| Compound | Space group | Case | Functional | Remark | Result |
|---|---|---|---|---|---|
| gaseous P(tBu) | - | name: (tert-butyl)phosphorus | binary-encounter-Bethe (BEB) theory on G0W0 levels//ωB97X-D3(BJ) | not checked against measurements | electron-impact ionization rate constant (Maxwellian EEDF, Te = 2 eV) 5.3e-16 m³/s; electron-impact ionization rate constant (Maxwellian EEDF, Te = 3 eV) 3.9e-15 m³/s; electron-impact ionization rate constant (Maxwellian EEDF, Te = 5 eV) 2.3e-14 m³/s; electron-impact ionization rate constant (Maxwellian EEDF, Te = 10 eV) 1.2e-13 m³/s |
| orthorhombic Co2Si | #62 | randomly placed Co vacancies, defect concentration 5% on the Co sublattice, 3.1 per 100 sites overall, FM starting configuration, frozen lattice, orientationally averaged | LDA + Kubo-Greenwood on PBEsol geometries | may be somewhat high, as the method gives the perfect crystal a resistivity too; unreliable and perhaps mostly an artifact, as the method gives even the perfect crystal a sizable resistivity; the host has few or slow carriers, so it may be off severalfold; functionals differ widely on it; any ferromagnetism of this host is weak, and may not be real | residual resistivity ρ_↑ of the spin channel parallel to the initial magnetic moments 210 μΩ cm; spin-down residual resistivity (spin antiparallel to the initial moments) 240 μΩ cm |
| atomic H adsorbed on Ru(0001) precovered with 1.9 Me-amd per nm² | - | 1.59 nm² cell, Me-amd: N,N'-dimethylacetamidinate | RPBE//rev-vdW-DF2 | the same calculation in rev-vdW-DF2 missed its lab check on clean surfaces | formation energy relative to H2(g) -0.60 eV |
| ordered Hf0.5Zr0.5O2 | #7 | oxygen divacancy (VO–VO), on the O site with 2 Hf + 2 Zr neighbours at a mean 2.19 Å and the O site with 2 Hf + 2 Zr neighbours at a mean 2.19 Å, net spin 0 μB at charge 0 and 1 μB at charge -1, metastable configuration at charge 0 | r2SCAN | one charge is never the lowest (negative U); from an extrapolated curve; such barriers missed their lab check, and real ones can be far lower | Eb,n (classical, CC diagram, q = 0 before capture) 0.03 eV; activation barrier for capture of an electron at charge 0, Marcus model 0.03 eV |
| fluorite PtAl2(110) under a thin melt-quenched Al2O3 layer | - | layer with 51 atoms nm⁻², mean of 2 structures, cell cross-section 148 Å² | r²SCAN + Boltzmann transport | this method missed its lab check on pure metals; a learned potential made the layer | diffuse scattering fraction 1 - p (0 for specular scattering) 0.897; (ρ_film − ρ0)·t/2 for a thick film with two identical surfaces, averaged over current directions 13.04 μΩ cm nm; (ρ − ρ_bulk)·d per surface of a thick film, current parallel to [1-10] 12.50 μΩ cm nm; (ρ − ρ_bulk)·d per surface of a thick film, current parallel to [001] 13.58 μΩ cm nm |
| beta-Si3N4 | - | Ta interstitial (Ta_{i}), spin state with total moment 1 μB for defect charge 0 and 0 μB for defect charge -1, metastable form of the defect at charge -1 | r2SCAN | one charge is never the lowest (negative U); such values missed their lab check | E_rel (q = 0, from the q = -1 geometry) 0.47 eV; Huang–Rhys S of the final charge state 0 after a vertical transition at the geometry of charge state -1 5.8; effective vibrational energy ħΩ of the charge 0 state along the 0/-1 configuration coordinate 63 meV; E_rel (q = -1, from the q = 0 geometry) 0.44 eV; Huang–Rhys S of the final charge state -1 after a vertical transition at the geometry of charge state 0 5.5; effective vibrational energy ħΩ of the charge -1 state along the 0/-1 configuration coordinate 59 meV |
| a-InGaZnO (In:Ga:Zn = 5:1:6) | - | O atom (bonded to 1 Ga and 3 Zn; 3.26 Å from the defect) at interstitial H (charge -1; as a hydroxyl; nearest metals Zn at 2.5 Å, Zn at 2.6 Å, Ga at 2.7 Å, In at 2.7 Å and In at 2.8 Å) | HSE06 on r²SCAN geometries | such values missed their lab check; a learned potential made the glass; it may ionize in a larger cell; metals trap two of the electrons, and in HSE06 such forms are almost never as stable as charge +1; includes a lasting rearrangement of the glass | C_Q(¹⁷O) -3.63 MHz |
| sinoite (Si2N2O) | - | O antisite on the N site (ON), spin state with total moment 0 μB for defect charge +1 and 1 μB for defect charge 0 | HSE06 | one charge is never the lowest (negative U); such values missed their lab check | E_rel (q = +1, from the q = 0 geometry) 3.00 eV |
| tetragonal IrO2 | #136 | rutile type, tensile loading in the [110] direction, transverse and shear stresses relaxed | r2SCAN | - | transverse strain along [001] at 1% tensile strain -0.3 %; transverse strain along [001] at 2.5% tensile strain -0.8 %; transverse strain along [001] at 5% tensile strain -1.5 %; transverse strain along [001] at 7.5% tensile strain -2.1 %; transverse strain along [001] at 10% tensile strain -2.6 %; transverse strain along [001] at 12.5% tensile strain -3.1 % |
| Pca2₁ Hf0.5Zr0.5O2 with 12.5% Tm on cation sites, compensated by vacancies on 3.12% of O sites | - | zero stress, one Hf14Zr14Tm4O62 SQS supercell, coherent switching, oxygen moving across the cation planes, Pbcm pathway | PBEsol | not checked against measurements | transition-state energy for polarization switching, relative to the initial polar state 165.4 meV per formula unit; ΔE between final and initial polarization states, E_final − E_initial, with dopants kept on their original sites 18.1 meV per formula unit; Ps along c (ΔP/2) 70.3 μC/cm2 |
| monoclinic HfO2 | - | complex of a Cu interstitial and a substitutional S impurity at the O site (Cu_{i}–S_{O}), charge 0, spin 1/2, on the O site with 3 Hf at a mean 2.08 Å, about C1 symmetry, nucleus: O with 4 Hf at 2.10 to 2.26 Å and 1 Cu at 2.31 Å, 2.31 Å from the atom with the most spin | r²SCAN on HSE06 geometries | this charge is never the stable one | nuclear quadrupole coupling constant of ¹⁷O 1.33 MHz; N↑ − N↓ in the atom's Voronoi cell 0.080 electrons |
| Ta(OH)Br4 + H2O → Ta(OH)2Br3 + HBr (gas-phase protonolysis) | - | - | ωB97X-D3(BJ) | - | singlet TS entropy relative to isolated reactants (T = 298 K, p = 1 bar) -154.3 J/(mol K); ZPE correction to the singlet barrier height measured from the isolated reactants -4.6 kJ mol⁻¹ |
| Si | - | complex of a Sn substitutional and a Pt substitutional (SnSi–PtSi), ground-state configuration in each charge state | DD-r²SCAN | the spin is unsure | (0/+) charge transition level above the VBM 0.38 eV; pressure coefficient of the energy separation from the VBM up to the (+1/0) level -7 meV/GPa; d[EC − ε(+1/0)]/dP -10 meV/GPa |
| orthorhombic Si2CN4 | #41 | Cl interstitial (Cl_{i}) | r2SCAN | this charge state isn't settled | QTAIM charge of the Cl atom with the defect in the -3 charge state -0.42 e |
| a-InGaZnO (In:Ga:Zn = 2:1:3) | - | Zn atom (bonded to 3 O; to 4 O without the defect; 2.39 Å from the defect) at an O vacancy (charge +2; the missing O was bonded to 1 Ga and 3 Zn; nearest metals Zn at 2.3 Å, Zn at 2.4 Å, Zn at 2.6 Å, Ga at 3.0 Å and Zn at 3.4 Å) | LAK on r²SCAN geometries | such values missed their lab check; a learned potential made the glass | ⁶⁷Zn C_Q 53.4 MHz |
| cubic W | #223 | Mn substitutional (MnW), energetically preferred site among the inequivalent ones | PBEsol on r²SCAN geometries | - | local magnetic moment on Mn 0.34 μB |
| gaseous Y(NEtMe)2(OH) | - | name: bis(ethylmethylamido)(hydroxo)yttrium | binary-encounter-Bethe (BEB) theory on G0W0 levels//ωB97X-D3(BJ) | not checked against measurements | electron-impact ionization rate constant (Maxwellian EEDF, Te = 2 eV) 1.4e-15 m³/s; electron-impact ionization rate constant (Maxwellian EEDF, Te = 3 eV) 8.9e-15 m³/s; electron-impact ionization rate constant (Maxwellian EEDF, Te = 5 eV) 4.9e-14 m³/s; electron-impact ionization rate constant (Maxwellian EEDF, Te = 10 eV) 2.3e-13 m³/s |
| GaAs | - | complex of a Ga antisite on the As site and a substitutional B impurity at the Ga site (GaAs–BGa), ground-state configuration in each charge state | HSE06 | the spin is unsure | ΔEf (q = 0) at a hydrostatic volume change ΔV/V0 = -1.5% -93 meV; ΔEf (q = 0) at a hydrostatic volume change ΔV/V0 = +1.5% 82 meV; ΔEf at +2% biaxial strain in the (001) plane, lowest-energy defect orientation, q = 0 34 meV; change in defect formation energy at -1% strain under uniaxial stress along [110] for charge state 0, most favorable orientation -89 meV; change in defect formation energy at +1% strain under uniaxial stress along [110] for charge state 0, most favorable orientation 13 meV |
| tetragonal ordered AlSb0.5As0.5 | #115 | substitutional vanadium impurity at the Al site, alloy with an ordered atomic arrangement | DD-RSH-CAM | - | V–As nearest-neighbour bond length for charge 0 2.53 Å; off-centre displacement of the V atom at charge 0 0.09 Å; V–As nearest-neighbour bond length for charge -1 2.57 Å; off-centre displacement of the V atom at charge -1 0.28 Å |
| Ni2Al3 | P-3m1 | P trapped at a vacancy of Ni, P next to 8 Al and 3 Ni, including the vacancy's formation, P taken from P2 gas, removed Ni referred to the pure element | PBEsol on rescaled r²SCAN geometries | not checked against measurements | dissolution energy neglecting zero-point vibrations 0.74 eV; ZPE-corrected solution energy (ZPE from r2SCAN) 0.75 eV |
| amorphous Ga2O3 | - | Ga atom (bonded to 4 O; 3.03 Å from the defect) at an O vacancy (charge +2; the missing O was bonded to 3 Ga; nearest metals Ga at 2.4 Å, Ga at 2.7 Å, Ga at 2.8 Å, Ga at 3.0 Å and Ga at 3.0 Å) | r2SCAN | such values missed their lab check; a learned potential made the glass | ⁷¹Ga QCC (C_Q) 25.0 MHz; electric field gradient asymmetry parameter 0.79 |
| short-circuited W(110)/ZrO2(001)/W(110) capacitor with a polar Pca2_1 film | - | 8 cation planes thick, bcc W strained to fit the film, abrupt single-domain model, polarization counted from cubic fluorite, with 1/2 F added for each outermost cation at its top interface, at the bottom electrode | r²SCAN+rVV10 | this method missed its lab check; includes any change in the interface's bonding | ferroelectric modulation of the electron barrier height (polarisation away from minus towards the electrode) -0.31 eV; effective screening length λ -0.023 Å |
| transformation of HCl plus Ti(OH)3(NHTiF3) into TiF3Cl plus Ti(OH)3(NH2) under aqueous conditions | - | 1 molar in pure water, molecules treated as undissociated, explicit solvent omitted | r²SCAN-D4/SMD//B3LYP-D4 | checked against only a few measurements | ΔG_rxn at 25 °C -88.6 kJ mol⁻¹ |
| silanol-terminated SiO2 (α-cristobalite, (101) face) with 4.9 single ≡Si–OH sites per nm² | - | surface O atom (bonded to Si, and to W of the adsorbate; 0.3 Å below the adsorbate-free surface's top heavy atom) beside the adsorbed product of the step O-WCl4* + AlHMe2 → O-WHCl3* + AlMe2Cl (earlier: WCl5 binds at O-H and loses Cl as HCl), coverage = 0.61/nm2 | r²SCAN+rVV10 | the product may have lower forms | O–Si bond length 1.66 Å; O(surface)-W(adsorbate) bond distance 1.85 Å |
| cubic Y2O3 | Ia-3 | C migration by the interstitial mechanism, path: the lowest for long-range travel along one line, charge -2 | DD-r²SCAN | a rival form or path lies close; not checked against measurements | lowest principal value of the migration dipole tensor, P_saddle − ⟨P_ground⟩ with the ground state averaged over its orientations (positive when it dilates the lattice) -10.9 eV; ΔP2 (ΔP1 ≤ ΔP2 ≤ ΔP3), principal values of the saddle-point elastic dipole minus the orientation-averaged ground-state dipole, positive = expansive -2.2 eV; maximum eigenvalue of the elastic dipole difference P_saddle − ⟨Pgs⟩, with ⟨ ⟩ the average over orientations (positive = expansive) 8.1 eV |
| bare monoclinic ZrO2(-111) | - | ordered monolayer of the sulfonic acid C4H10O3S (R-SO3H → RSO3* + H*, R = butyl, H* on a surface anion) | optB88-vdW on rev-vdW-DF2 geometries | this kind of calculation missed its lab check | grafting density that minimizes the energy per molecule (candidates 2.25 and 4.51) 2.25 molecules/nm² |
| H interstitial in an amorphous In-Si mixed oxide (In:Si = 5:1 by moles of metal) | - | - | HISS | a learned potential made the glass; not checked against measurements; only 6 of 18 sites gave a value; in r2SCAN it would probably ionise first at some sites; a larger cell would probably lower r2SCAN's barrier at some sites | SD over sites of the lowest one-hop barrier from H on a metal to a hydroxyl, charge state -1 0.48 eV |
| Pca2₁ ZrO2 with 12.5% Al on cation sites, compensated by vacancies on 3.12% of O sites | - | (111) epitaxial film, 0% biaxial strain, alloy modeled by one Zr28Al4O62 SQS | LDA | not checked against measurements; the polar phase is strongly distorted | a lattice parameter 5.168 Å; lattice constant b 4.967 Å; c lattice parameter 5.022 Å |
| CHCHO(a) → CHCO(a) + H(a) on the Ir(100) facet | - | - | rev-vdW-DF2 | this method missed its lab check; the saddle has no imaginary mode on a rigid slab; the saddle is mainly another motion than the bond's breaking | Ea from the adsorbed reactant 0.59 eV |
| GeS2 with an amorphous structure | - | reaction S-S + HCl → S-Cl + H-S of one molecule with one S-S bond, at one 2.05 Å bond picked for a low transition state, with the attacked S bonded to 1 S and 1 Ge, and the leaving S to 1 S and 1 Ge at an angle of 100° to the bond, with the molecule beside it, before it reacts | r²SCAN+rVV10 | a learned potential made the glass | distance between the attacked and leaving S atoms 2.05 Å; distance of the molecule's chlorine atom from the attacked sulfur atom 3.54 Å; distance between the attacking molecule's chlorine and the transferring hydrogen 1.29 Å; leaving S–transferred H separation 3.00 Å |
| diffusion of the pair of substitutional B and a vacancy on Si sites along the Σ11 (113)[1-10] symmetric tilt grain boundary in fluorite NiSi2 | - | - | RPBE | not checked against measurements | segregation energy referenced to the identical defect in bulk NiSi2 (negative values favor segregation) -1.36 eV |
| the aqueous oxidation of the Ge-Si bond of GeF3-SiH3 (a cluster model of SiGe) by H2O2 | - | 3 further explicit waters, etchant at 1 mol/L, multistep oxidation | LC-ωPBE-D3(BJ)/SMD//B3LYP-D4 | this method missed its lab check; the change with temperature is unreliable; ωB97M-V's barriers for Ge and SiGe are far above those from measured etch rates | log10 of the Eyring rate constant per bond (s⁻¹) at 80 °C and 1 M etchant 0.5 |